* lone tantalum atom on a free-standing one-layer 1H-MoSe2 membrane with one vacant Se column (two Se atoms missing): HSE06+rVV10 on r²SCAN+rVV10 geometries (remark: not checked against measurements; leaving the opening costs more) through-plane migration barrier across the sheet from the landing site 1.77 eV
* single Cr atom on unsupported 1H-phase MoSe2 monolayer with a Mo vacancy and three of the Se atoms bonded to it also missing, cut from the upper face: rev-vdW-DF2 on r²SCAN+rVV10 geometries (remark: not checked against measurements; leaving the opening costs more) energy barrier for penetration through the sheet from above, measured from the landing site 1.06 eV, E_a for penetration of the sheet from below, from the landing site 1.06 eV
* one Mg atom on free-standing monolayer 1T-TiS2 with two S vacancies, one in each face and as close as they can be: rev-vdW-DF2 on r²SCAN+rVV10 geometries (remark: not checked against measurements; the empty opening is metastable; assumes that the spin changes freely) through-plane migration barrier across the sheet from the landing site 1.09 eV
* single Sb atom on unsupported 1H-phase WS2 monolayer with a W vacancy and three of the S atoms bonded to it also missing, cut from the upper face: rev-vdW-DF2 on r²SCAN+rVV10 geometries (remark: not checked against measurements; leaving the opening costs more) energy barrier for penetration through the sheet from above, measured from the landing site 1.40 eV, E_a for penetration of the sheet from below, from the landing site 1.29 eV